Calculated properties

Y<sub>6</sub>CrGe<sub>2</sub>S<sub>14</sub> (P1, triclinic) | DFT-r2SCAN | EFG tensor eigenvalue V<sub>zz</sub> for Cr: -6.13 ×10²¹ V/m² | (V<sub>xx</sub> − V<sub>yy</sub>)/V<sub>zz</sub> at the Cr site: 0.16 | magnitude of C<sub>Q</sub>(Cr): 22.2 MHz | highest NQR transition frequency for Cr: 11.2 MHz
Cu<sub>5</sub>Ga<sub>4</sub> (P-1, triclinic) | DFT-r2SCAN | minimum Cu–Ga interatomic distance: 2.53 Å
Zr<sub>5</sub>Si<sub>3</sub> (I4/mcm, tetragonal) | DFT-r2SCAN | enthalpy of formation: -0.84 eV per atom [observed: Zr5Si3 (hexagonal, P63/mcm): formation enthalpy -576.1 kJ/mol]
NiTlAtO₆ (P312) | r2SCAN+U | Ni spin moment magnitude (with SOC): 1.67 μB | total spin mag. moment incl. SO coupling: 1.98 μB per formula unit
tricalcium tellurate (Ca<sub>3</sub>TeO<sub>6</sub>) (R3, rhombohedral) | DFT-r2SCAN | r2SCAN band gap without spin-orbit coupling: 4.17 eV
Ta4Nb2W3 (P-3m1) | DFT-r2SCAN | spectral reflectance R(λ) at 450 nm: 51 % | spectral reflectance R(λ) at 550 nm: 53 % | spectral reflectance R(λ) at 633 nm: 53 % | spectral reflectance R(λ) at 650 nm: 53 %
Rb4CrS4 (P42/nmc) | r2SCAN+rVV10 | hole effective mass m<sub>h</sub>* in the (001) plane: 3.6 m_e | effective mass of holes in the c direction: 6.6 m_e
Ca<sub>5</sub>Bi<sub>2</sub> (C2/c, monoclinic) | r2SCAN+rVV10 | calculated band-gap energy: 0.00 eV
Li<sub>2</sub>AuSn (F-43m, cubic), Au-197 Mossbauer data | DFT-r2SCAN | ΔE<sub>Q</sub>(Au): 0.00 mm/s
CoNi<sub>3</sub>Cu<sub>2</sub> (P-3m1, trigonal) | DFT-r2SCAN | incompressibility: 195 GPa
Y2Au4ZnIn (P4/mmm) | DFT-r2SCAN | yttrium 4d density of states at the Fermi energy per eV per yttrium atom: 0.86 | gold 5d density of states at the Fermi energy per eV per gold atom: 0.085 | zinc 3d density of states at the Fermi energy per eV per zinc atom: 0.006 | indium 5s density of states at the Fermi energy per eV per indium atom: 0.040 | indium 5p density of states at the Fermi energy per eV per indium atom: 0.52
Rh2O3 (Pbcn) | DFT-r2SCAN | electron effective mass along a: 0.83 m_e | m<sub>e</sub>* along c: 2.0 m_e | electron effective mass m<sub>e</sub>* along the b direction: 2.4 m_e